Cu2ZnGeSTe3 (space group Amm2) | PET-MAD-S 1.6 (machine-learned potential) | bulk modulus: 55 GPa